1. Y5AsSb4 in I4/mmm: DFT (PBEsol) formation energy from the elements -1.3 eV per atom
2. Ca5As8 in C2/m: DFT (PBEsol) formation energy from the elements -0.8 eV per atom